Simulation summary

ZrTi2MoGe2 (space group P4mm) was studied in HSE06 hybrid DFT, where its density of states within about 0.4 eV of the Fermi level equals 0.472 states/eV per atom.

Co2Pd2Ni5 (space group C2/m) was studied in DFT (PBEsol), where its lattice constant a equals 10.79 Å, its lattice constant b equals 3.550 Å, its lattice constant c equals 5.658 Å, its density equals 10.08 g/cm³, its mean distance to the nearest neighbour equals 2.454 Å and its β of the conventional cell equals 108.3 °.

Within PET-OMat-S (machine-learned potential), a neutral vacant Ca site in CaCu2Ga3 (space group P6/mmm) (supercell size: 36 atoms, reference: pure elements) is found to have a defect formation energy of 2.7 eV.

The (10-10) surface of YSeF (space group P63/mmc) (10.5 Å film) was studied in r2SCAN meta-GGA, where its computed smallest direct gap equals 2.434 eV.

Au4In5Sn3 (space group R3m) was studied in HSE06 hybrid DFT, where its density of states within about 0.4 eV of the Fermi level equals 0.305 states/eV per atom.

Within DFT (PBEsol), a Ga dopant on a Pt site in Mn2PtNi5 (space group Pbam) (1/4 substitution) is found to have a density of states within about 0.4 eV of the Fermi level of 0.988 states/eV per atom, a spin polarisation near the Fermi level of 20.28 % and a largest spin moment on one atom of 3.179 μB.

Within SevenNet-0+D3(BJ) (machine-learned potential), SrSbO2Cl (space group Cmcm) is found to have an energy of formation of -2.3 eV/atom.

La2Rh2Zn (space group C2/c) was studied in optB88-vdW (remark: doubtful: it includes the strain energy of another functional's geometry), where its energy of formation equals -0.7 eV/atom.

Within rMS-RPBEl, MgPdGa (space group I4mm) is found to have a computed band gap of 0.0 eV.

Within PBEsol+DMFT, a Cl dopant on a S site in cobalt sulfarsenide (space group Pmn21) (1/8 substitution) is found to have a largest lasting moment of a d shell in the paramagnet of 0.167 μB and a largest instantaneous moment of a d shell of 1.348 μB.

Within r²SCAN+D3(BJ)-ATM, Hf4TaC3N2 (space group Cm) is found to have a density of states within about 0.4 eV of the Fermi level of 0.233 states/eV per atom.

UAu2Al2(110) surface (space group Cmme) (4.3 Å thick) was studied in HSE06 hybrid DFT (remark: not the ground state), where its work function equals 4.1 eV.

RbLi2SbBr6(10-10) surface (space group R-3) (7.9 Å thick) was studied in HSE06 hybrid DFT, where its computed band gap equals 2.6 eV.

Within DFT (PBEsol), a neutral N vacancy (site 1 of 8) in ScGa5Al2N8 (space group Cm) (32-atom cell) is found to have a net spin moment of the cell of 0.938 μB and a largest spin moment on one atom of 0.103 μB.

A (100) thin film of SrCa2Zn2 (ca. 9 Å thick, in the ordered crystal's own setting, outermost Ca sites occupied by Ba) was studied in r2SCAN meta-GGA, where its work function equals 2.4 eV.

A neutral vacant Se site (site 6 of 9) in Pt5Se9Te (space group P3m1) (60 atoms/cell) was studied in HSE06+D3(BJ), where its density of states within about 0.4 eV of the Fermi level equals 0.163 states/eV per atom.

Ag2InGaTe4(100) surface (space group I-42m) (6.3 Å thick) was studied in HISS, where its ionization energy equals 5.4 eV.

Within DFT (PBEsol), an Ag dopant on an Au site (site 3 of 3) in Sr2Au4Ga3Al (space group C222) (1/12 substitution) is found to have a substitution energy of 1.0 eV.

Within rev-vdW-DF2, a Pb dopant on a Sn site (site 3 of 4) in La3Ru2Sn7 (space group P2/m) (1/14 substitution) is found to have a density of states within about 0.4 eV of the Fermi level of 0.607 states/eV per atom.

Within DFT (PBEsol), a Cl dopant on a Te site in WC-type zirconium monotelluride (1/18 substitution) is found to have a density of states within about 0.4 eV of the Fermi level of 0.376 states/eV per atom.

SrY4Rh5(110) surface (space group P4/mmm) (9.6 Å thick) was studied in r2SCAN meta-GGA, where its mean distance to the nearest neighbour equals 2.828 Å, its distance between the film's outermost nuclei equals 8.248 Å and its shortest distance between two atoms equals 2.689 Å.

Cd3Hg2SeTe4(100) surface (space group Imm2) (4.6 Å thick) was studied in DFT (PBEsol), where its ionization energy equals 5.2 eV.

Fe2ZnAl(100) surface (space group I-4m2) (7.2 Å thick) was studied in vdW-DF2, where its density of states within about 0.2 eV of the Fermi level equals 0.719 states/eV per atom, its spin polarisation near the Fermi level equals -50.40 % and its largest spin moment on one atom equals 2.543 μB.

Within r²SCAN+D3(BJ)-ATM, a Zn dopant on an Al site (site 2 of 2) in In2AlP3 (space group Pm) (1/4 substitution) is found to have a computed widest gap near the Fermi level of 1.733 eV and a computed gap between filled and empty levels of 0.000 eV.

Within DFT-LDA, a Ru dopant on a Pt site in 1T-platinum diselenide (1/9 substitution) is found to have a density of states within about 0.4 eV of the Fermi level of 0.312 states/eV per atom.

YNbSn(100) surface (space group P4/nmm) (4.2 Å thick) was studied in r2SCAN meta-GGA, where its work function equals 3.4 eV.

SrAu2SiSe4(100) surface (space group I222) (13.1 Å thick) was studied in SCAN+rVV10 (remark: doubtful: it includes the strain energy of another functional's geometry), where its surface energy equals 0.5 J/m2.

Within DFT (PBEsol), the (101) surface of SrRhGa (space group P4/nmm) (15.0 Å film) is found to have a density of states within about 0.2 eV of the Fermi level of 0.656 states/eV per atom.

CaNiRuGe2(100) surface (space group I-4m2) (6.0 Å thick) was studied in vdW-DF-C09, where its density of states within about 0.2 eV of the Fermi level equals 0.707 states/eV per atom.

Within r2SCAN meta-GGA, Au4AgIn (space group P2/m) is found to have a density of states within about 0.4 eV of the Fermi level of 0.279 states/eV per atom.

Nb2ZrVB3 (space group Cm) was studied in r2SCAN meta-GGA, where its bulk modulus equals 172 GPa.

Within r²SCAN+SOC, Pt4PdZn5(110) surface (space group P4/mmm) (4.0 Å thick) is found to have a work function of 4.8 eV.